Calculated properties

Q: What does DFT (r2SCAN) give for Au3Cu5O4 (#5)?
A: The Au-site bond distance averaged over the first neighbor shell is 2.197 angstrom.